Simulation summary

Task: estimate the LDA result for U2N3 (P-3m1).
Answer: average DOS within approximately ±0.2 eV of the Fermi level 1.277 states/eV per atom, spin polarization near the Fermi level 50.16 % and maximum spin magnetic moment on a single atom 1.031 μB

Task: estimate the HISS result for the (110) surface of ScHfIr2 intermetallic (P4/mmm, #123) (11.0 Å film).
Answer: average DOS within approximately ±0.2 eV of the Fermi level 0.562 states/eV per atom

Q: What does r2SCAN give for the (110) surface of manganese iron arsenide (MnFeAs) (F-43m, #216) (5.7 Å film) (remark: doubtful)?
A: The average DOS within approximately ±0.2 eV of the Fermi level is 0.573 states/eV per atom, the spin polarization near the Fermi level is 16.51 % and the maximum spin magnetic moment on a single atom is 4.010 μB.

Q: What does PBEsol give for Cu3Au-type PuPd3?
A: The average DOS within approximately ±0.2 eV of the Fermi level is 6.132 states/eV per atom and the mean Fermi speed is 0.789 10⁵ m/s.

Q: What does r2SCAN give for the (100) surface of zirconium titanium nitride (ZrTiN) (Pmn21, #31) (7.9 Å film)?
A: The average DOS within approximately ±0.2 eV of the Fermi level is 0.820 states/eV per atom.

Task: estimate the PBEsol result for GaGe2Bi (I-42d, #122).
Answer: average DOS within approximately ±0.2 eV of the Fermi level 0.112 states/eV per atom, Hill shear modulus 26.60 GPa, E_Hill 68.05 GPa, C11 75.86 GPa, C12 38.82 GPa and C13 38.65 GPa

Q: What does MS-B86bl give for the (10-10) surface of TiPdAl intermetallic (P63/mmc, #194) (3.8 Å film)?
A: The average DOS within approximately ±0.2 eV of the Fermi level is 1.266 states/eV per atom.

Q: What does r2SCAN give for the (100) surface of La3Cu intermetallic (Imm2, #44) (9.0 Å film)?
A: The average DOS within approximately ±0.2 eV of the Fermi level is 1.179 states/eV per atom.

Task: estimate the LDA result for the (110) surface of MoP (molybdenum phosphide) (I41md, #109) (7.9 Å film).
Answer: average DOS within approximately ±0.2 eV of the Fermi level 0.848 states/eV per atom

Q: What does LDA give for a sheet of NbWTe4 (Cm) (2 layers)?
A: The average DOS within approximately ±0.2 eV of the Fermi level is 0.593 states/eV per atom.

Q: What does HSE06 give for the (100) surface of MnAl3 intermetallic (P42/mnm, #136) (6.2 Å film)?
A: The average DOS within approximately ±0.2 eV of the Fermi level is 0.476 states/eV per atom, the spin polarization near the Fermi level is -2.69 % and the maximum spin magnetic moment on a single atom is 4.229 μB.

Task: estimate the PBEsol result for the (001) surface of palladium boride (Pd2B) (Pnnm, #58) (6.2 Å film) (remark: doubtful).
Answer: average DOS within approximately ±0.2 eV of the Fermi level 0.403 states/eV per atom